DFT results

Calculations on an O atom (bonded to 2 Ga and 1 Zn; 3.81 Å from the defect) at an O vacancy (charge 0; the missing O was bonded to 1 In, 1 Ga and 2 Zn; nearest metals Ga at 1.5 Å, Zn at 1.5 Å, In at 2.2 Å, Zn at 2.5 Å and Zn at 3.6 Å) in a-InGaZnO₄ (cooling rate 3 K/ps) with r2SCAN (remark: not checked against measurements; a learned potential made the glass; with the core hole its sign may differ) yield an initial-state O 1s binding energy relative to the average for oxygen in the defect-free film of 0.27 eV and an initial-state O 1s core-level shift (CLS) from the same atom's binding energy in the pristine structure of 0.00 eV.